Simulation summary

HSE06+D3(BJ) run on TaReS3Te [P3m1] finished: bulk modulus B0 = 74 GPa
HSE06+D3(BJ) run on Cd2Cl3Br [Pmm2] finished: bulk modulus B0 = 24 GPa